We ran r²SCAN+rVV10//rev-vdW-DF2 on NiI2 adsorbed on Ni-terminated δ-Ni2Si(100) (axes b < a < c) (remark: the same calculation in rev-vdW-DF2 missed its lab check; some starts fell apart, so it may be short-lived) and found that its adsorption energy, with more negative values meaning stronger binding is -4.61 eV and its formation energy relative to Ni(s), HI(g) and H2(g) is -4.02 eV.
When NH2 on partially silylated alpha-cristobalite SiO2(101) with 2.4 OSiMe3 and 2.4 OH per nm² (coverage 0.61 per nm², intact) is calculated with HSE06-D3//r²SCAN+rVV10 (remark: not checked against measurements; one of several forms of this termination; at best metastable, as a reacted form is lower in r2SCAN+rVV10), the Ead (negative values indicate attraction to the surface) is -0.60 eV.
When pyrrolidine adsorbed on hydroxylated α-Al2O3(0001), with 15.3 bridging OH per nm² (coverage 0.73 per nm², intact) is calculated with ωB97M-V//r²SCAN+rVV10 (remark: not checked against measurements), the Ead (negative values indicate attraction to the surface) is -0.70 eV.
When HF adsorbed on AlN(10-10) carrying a single OH on every top-layer Al and a single H on every top-layer N (coverage 1.08 per nm², intact) is calculated with RPBE-D3//r²SCAN+rVV10 (remark: not checked against measurements; the surface is metastable, as it has a lower form), the Ead (negative values indicate attraction to the surface) is -0.60 eV.
When adsorbed N2 on Ni/Si-terminated NiSi(111) is calculated with rev-vdW-DF2 (remark: this method missed its lab check), the adsorption energy, with more negative values meaning stronger binding is -0.29 eV and the formation energy ΔEf with respect to gaseous NH3 and H2 is 1.40 eV.
When CO adsorbed on Rh(111) precovered with 4.0 N per nm² (1.01 nm² cell) is calculated with rev-vdW-DF2 (remark: this method missed its lab check on clean surfaces), the adsorption energy, with more negative values meaning stronger binding is -1.89 eV and the change in adsorbate binding energy from the clean surface (positive = weakened, negative = strengthened) is 0.22 eV.
We ran rev-vdW-DF2 on Ru(chd)(CO)3 adsorbed on Ru(0001) precovered with 10.1 O per nm² (1.59 nm² cell, chd: 1,3-cyclohexadiene) (remark: this method missed its lab check on clean surfaces) and found that its adsorption energy, with more negative values meaning stronger binding is -1.50 eV and its change in adsorbate binding energy from the clean surface (positive = weakened, negative = strengthened) is 2.23 eV.
We ran ωB97M-V//r²SCAN+rVV10 on SiMe3(OEt) adsorbed on hydroxylated monoclinic HfO2(-111), with 2.3 terminal OH and 2.3 bridging OH per nm² (coverage 0.76 per nm², intact) (remark: not checked against measurements) and found that its Ead (negative values indicate attraction to the surface) is -1.38 eV.
When CH2 adsorbed on hydroxylated anatase TiO2(001), with 4.7 terminal OH per nm² (coverage 0.78 per nm², intact) is calculated with ωB97M-V//r²SCAN+rVV10 (remark: not checked against measurements; the real surface's reconstruction is left out; at best metastable, as a reacted form is lower in r2SCAN+rVV10), the Ead (negative values indicate attraction to the surface) is -2.66 eV.
When adsorbed PH3 on a hydroxylated rutile SnO2(110) slab with 4.7 terminal OH and 4.7 bridging OH per square nanometre (coverage 0.78 per nm², intact) is calculated with rev-vdW-DF2//r²SCAN+rVV10 (remark: not checked against measurements; depends on the slab's thickness), the Ead (negative values indicate attraction to the surface) is -0.29 eV.
When MeOH adsorbed on bare bixbyite In2O3(111) (coverage 0.56 per nm², intact) is calculated with HSE06-D3//r²SCAN+rVV10, the Ead (negative values indicate attraction to the surface) is -1.05 eV.
When iPrOH adsorbed on Ir(111), with a quarter layer of O in fcc hollows (2×2) (coverage 0.98 per nm², intact) is calculated with rev-vdW-DF2 (remark: not checked against measurements), the Ead (negative values indicate attraction to the surface) is -1.01 eV.